Calculated properties

formula  symmetry  system  theory  remark  result
monoclinic O2Zr  -  Ti_Zr-C_O pair, defect charge -2, O site with CN = 4, C1 point symmetry  r2SCAN meta-GGA  the structure may be metastable in r2SCAN  bond length C-Ti (at the defect) 1.886 Å; net spin moment 0 μB
B4ReY  Pbam  r²SCAN geometry, c < a < b setting  HSE06 hybrid DFT  -  ballistic conductance per area (across the (111) plane) 0.214 ×10¹⁵ S/m²
alpha-quartz SiO2  P3221  Mg on Si's site, charge -1, spin 1/2, about C1 symmetry, nucleus: Mg with 4 O at 1.84 to 2.01 Å, part of the defect, 2.01 Å from the atom with the most spin  HSE06 hybrid DFT  HSE06, which gave the structure, may spread the hole too far; the isotropic part lacks core polarization  principal ²⁵Mg hyperfine value (smallest in size) 2.55 MHz; principal ²⁵Mg hyperfine value (middle in size) 3.11 MHz; principal ²⁵Mg hyperfine value (largest in size) 3.22 MHz
GaInO4Zn  P2/m  Zn_Ga-Li_Zn pair, ordered cation distribution, stable (not metastable) configuration for each charge state  DD-r2SCAN  not checked against measurements  relaxation volume (charge +1, Fermi level at the valence band top) 6.7 Å³; relaxation volume (charge +1, Fermi level at the conduction band bottom) 10.4 Å³
the reaction MoCl* → Mo* + Cl* on Mo/Si-terminated tetragonal MoSi2(110)  -  -  optB88-vdW//rev-vdW-DF2  the same calculation in rev-vdW-DF2 missed its lab check  activation barrier from the adsorbed reactant 0.85 eV
the transition state for diffusion of N into the Cu(100) surface  -  1.7 N atoms/nm², between its most stable site on the surface and that up to 2.15 Å deep  rev-vdW-DF2  -  vibrational frequency of N in the fixed host (lower of two modes across the path) 458 cm⁻¹; vibrational frequency of N in the fixed host (higher of two modes across the path) 499 cm⁻¹
CH3CHCH2(ads) → CH3CCH2(ads) + H(ads) on Al-terminated RuAl(100)  -  -  rev-vdW-DF2  not checked against measurements  reaction energy (each species adsorbed separately) 0.47 eV
a-HfO2 with a surface OH coverage of 6.7 per nm²  -  reaction [C6H5N]H* + HfCp(NMe2)3 → [C6H5N]Hf(C5H5)(NMe2)2* + HNMe2 (HfCp(NMe2)3 = (cyclopentadienyl)tris(dimethylamido)hafnium) at a full inhibitor layer of aniline (bound by aniline + OH* → C6H6N* + H2O; 4.2 per nm²), less one molecule per cell,, in-plane cell area 1.19 nm²  HSE06-D3(BJ)//r2SCAN+rVV10  not checked against measurements; an unconfirmed saddle; one patch of a glass that a learned potential made  transition-state energy (relative to the separated reactants) 0.89 eV; activation barrier (from the adsorbed state) 1.79 eV